Computed values

Formula, Symmetry, Theory, Remark, Result
In3GaS4, R3m, HSE06+D3(BJ), without LO-TO splitting, top optical phonon 326 cm⁻¹
Rb2CdI3Cl, "Immm, #71", LDA, -, energy of formation -1.6 eV per atom